DFT results

zinc-blende GeSi (F-43m), vanadium (V, which isn't a vacancy) on Ge's site
functional: DD-RSH-CAM
nearest-neighbor V-Si distance (charge state 0): 2.47 Å
off-center displacement of V (charge state 0): 0.30 Å
nearest-neighbor V-Si distance (charge state -1): 2.42 Å
off-center displacement of V (charge state -1): 0.14 Å